First-principles data

We ran PET-OMat-S (machine-learned potential) on TaW (100) (Cmmm, no. 65) (film thickness 9.6 Å) and found that its surface formation energy is 3.29 J/m2.
When the (110) surface of NiMg (Pm-3m) (8.5 Å film) is calculated with LDA, the surface formation energy is 1.27 J/m2.
We ran PBEsol on BaZnO₂ (101̄0) (P3₁21, no. 152) (film thickness 6.8 Å) and found that its surface formation energy is 0.90 J/m2.
We ran PBE on ZrGeTe (100) (P4/nmm, no. 129) (film thickness 5.8 Å) and found that its surface formation energy is 1.21 J/m2.